Compound, Symmetry, System, Theory, Remark, top zone-centre optical mode [cm^-1]
GaInMgO4, R3m, -, r²SCAN, without LO-TO splitting, 672
Cl6SnZn, R-3, -, r²SCAN, without LO-TO splitting, 314
krypton, P6_3/mmc, -, r²SCAN+D3(BJ), without LO-TO splitting, 50
Nb2Te, P4/nmm, -, r²SCAN+D3(BJ), without LO-TO splitting, 242
CaI6RbSb, P312, "+1.5% biaxial strain in the (0001) plane, other dimensions held", PET-OMAD-S (machine-learned potential), without LO-TO splitting, 177
ordered InP0.5As0.5, R3m, +3% biaxial strain in the (0001) plane, GFN1-xTB (tight binding), without LO-TO splitting, 332
RbGaC2O6, R-3, -, r²SCAN, without LO-TO splitting, 1420
CuK4O2RbTe, P4/mmm, -, MACE-MPA-0 (machine-learned potential), without LO-TO splitting, 614
Ir4P4STe3, R3, +3% biaxial strain in the (0001) plane, HSE, without LO-TO splitting, 399
CaIrN, P4_2/mmc, -, PET-OMAD-S (machine-learned potential), doubtful: it relaxed to a cell whose proportions differ from the given one's by over 8%; without LO-TO splitting, 807
PtSbTe, Pmn2_1, -, GGA-PBEsol, without LO-TO splitting, 189
Be4CdS2Se3, Imm2, -1.5% uniaxial strain along [010], r²SCAN, without LO-TO splitting, 607
ScMo5, C2/m, -0.75% biaxial strain in the (001) plane, r²SCAN, without LO-TO splitting, 297
ZrSSe, P21/m, -1.5% biaxial strain in the (100) plane, HSE06+D3, without LO-TO splitting, 330
AgAsCu2Te4, I-42m, "+1.6% biaxial strain in the (001) plane, other dimensions held", PET-OMAD-S (machine-learned potential), without LO-TO splitting, 187
AlPSSi, P3m1, -, rVV10, without LO-TO splitting, 509
Au2CaGe2Y, P-3m1, -, PET-OMat-S (machine-learned potential), without LO-TO splitting, 195
SbSc3Te2, Immm, -, r²SCAN, without LO-TO splitting, 221
BeCd4S4Se, R3m, -, PET-OMat-S (machine-learned potential), without LO-TO splitting, 598
Sn3Ge2S10, P-3m1, -, r²SCAN+rVV10, without LO-TO splitting, 382
Rh9Sb2Ti, P-3m1, on the lattice of TiV2Rh9, PET-OMAD-S (machine-learned potential), without LO-TO splitting, 285
MoO6Ra2Y, Fm-3m, "+1.5% biaxial strain in the (001) plane, other dimensions held", r²SCAN, without LO-TO splitting, 720
NbAgCu4, F-43m, -, HSE, without LO-TO splitting, 342
AlCaFe3Zn, P2/m, -, GGA-PBEsol, without LO-TO splitting, 378